Crystal  Symmetry  Method  Remark  Magnetic moment [μB per atom]
Ti3InH  P63/mmc  DFT (PBEsol)  -  0.00
KNa2BAs2  No. 139  r²SCAN+rVV10  -  0.00
Ti7InH2  No. 187  DFT (PBEsol)  -  0.00
Ca3Y6Cu5Si5  No. 38  DFT (r2SCAN)  the magnetic order is undecided  0.01